With PET-OMat-S (machine-learned potential), we obtain for RhAu$_8$ (I4/mmm) a compression modulus of 145 GPa.
Calculations on Ga$_4$Se$_3$S (P-6m2) with PET-OMat-S+D3(BJ) (machine-learned potential) yield a compression modulus of 32 GPa.
With Stillinger-Weber (force field), we obtain for Zn$_6$S$_2$Te$_3$Se (P1) a compression modulus of 86 GPa.
With PET-OMat-S (machine-learned potential), we obtain for CrFeCo$_2$ (C2/m) a compression modulus of 61 GPa.
Calculations on Cd$_4$SeSPo$_2$ (I-4) with WC yield a compression modulus of 46 GPa.
Calculations on BaSr2Fe2SnO9 (P-3m1) with r2SCAN yield a compression modulus of 164 GPa.
With HSE06, we obtain for Fr$_3$CsH$_4$O$_4$ (P1) a compression modulus of 9 GPa.
With PBEsol, we obtain for TiV$_6$Mo$_5$ (Cmmm) a compression modulus of 223 GPa.
With r2SCAN, we obtain for Sc$_5$GeSe$_3$S$_2$ (Cm) a compression modulus of 76 GPa.
Calculations on Hf3Zr3O2 (P1) with MACE-MPA-0 (machine-learned potential) yield a compression modulus of 154 GPa.
Calculations on Ta2Re5 (C2/m) with PET-OMAD-S (machine-learned potential) yield a compression modulus of 308 GPa.
Calculations on Al$_3$InSe$_4$ (Cm) with r²SCAN+D3(BJ) yield a compression modulus of 29 GPa.